DFT results

At the RPBE//rev-vdW-DF2 level, CH3C(CH)OH adsorbate on Ru/Si-terminated RuSi(110) in the CsCl structure (remark: the same calculation in rev-vdW-DF2 missed its lab check) shows a ΔE_f (vs. CH4(g), H2O(g), H2(g)) of 4.41 eV.
According to HISS, an O vacancy near the interface of SiO2 on 4H-SiC(1-100) (2.6 Å into the amorphous SiO2 from interface 2, at a site bonded to 2 Si, Fermi level at the VBM of 4H-SiC, against O2 molecules) (remark: one site in one model; not checked against measurements) has a formation energy for a defect charge of +2 of 4.80 eV, a formation energy for a defect charge of +1 of 5.66 eV and a formation energy for a defect charge of 0 of 5.77 eV.
At the RPBE//rev-vdW-DF2 level, Ti(HF)NF3 adsorbed on N/Ti-terminated TiN(100) (remark: the same calculation in rev-vdW-DF2 missed its lab check; some starts fell apart, so it may be short-lived) shows a formation energy (reference phases: Ti(s), HF(g), NH3(g), H2(g)) of -5.73 eV.
According to rev-vdW-DF2, CCO* on Cu(111) (remark: this method missed its lab check) has a ΔE_f (vs. CH4(g), H2O(g), H2(g)) of 3.77 eV.
According to r2SCAN+rVV10//rev-vdW-DF2, atomic O adsorbed on Si-terminated CoSi2(111) precovered with 5.4 SiCl per nm² (1.12 nm² cell) (remark: the same calculation in rev-vdW-DF2 missed its lab check on clean surfaces) has a formation energy (reference species: H2O(g), H2(g)) of -0.11 eV and a ΔE_ads relative to the clean surface (positive = weaker adsorption) of 0.02 eV.
At the rev-vdW-DF2 level, Ru(dmbd)(CO)2 adsorbed on Ru(10-11) (dmbd: 2,3-dimethylbutadiene) (remark: this method missed its lab check) shows a formation energy (reference phases: Ru(s), CH4(g), H2O(g), H2(g)) of 5.59 eV.
At the HISS level, an O vacancy near the interface of SiO2 on Si0.5Ge0.5(001) strained to Si (3.0 Å deep in amorphous SiO2 from interface 2, site coordinated to 2 Si, E_F = 0 measured from the Si0.5Ge0.5 VBM, molecular O2 reference) (remark: one site in one model; not checked against measurements) shows a formation energy for a defect charge of 0 of 6.64 eV.
At the optB88-vdW//rev-vdW-DF2 level, TaNBr4 adsorbed on the N-terminated (10-11) surface of ε-TaN (remark: the same calculation in rev-vdW-DF2 missed its lab check; some starts fell apart, so it may be short-lived) shows a formation energy (reference phases: Ta(s), HBr(g), NH3(g), H2(g)) of -9.27 eV.
At the optB88-vdW//rev-vdW-DF2 level, CH3NCC(CH2)O adsorbed on δ-Ni2Si(100) (b < a < c setting) with Ni termination (remark: the same calculation in rev-vdW-DF2 missed its lab check) shows an E_form using CH4, H2O, NH3 and H2 gases as references of 4.69 eV.
According to HSE06, the O-site N dopant in amorphous InGaZnO (In/Ga/Zn = 5/1/3) (mean over sites, Fermi level at the conduction band minimum, against ½N2 and ½O2) (remark: a learned potential made the glass; not checked against measurements, and a related check on crystals missed; a single hole may be bound too weakly) has an energy of formation for charge state 0 of 4.72 eV.
According to HSE06, an O vacancy in amorphous In-Ga-Zn oxide (In:Ga:Zn = 3:1:1) (mean over 7 sites with 2 In + 2 Zn around the O site, Fermi level at the conduction band minimum, against ½O2) (remark: a learned potential made the glass; not checked against measurements) has an energy of formation for charge state +2 of 2.70 eV.
At the rev-vdW-DF2 level, CH3NCH adsorbed on Al-terminated RuAl(100) (remark: this method missed its lab check) shows a ΔE_f (vs. CH4(g), NH3(g), H2(g)) of 1.80 eV.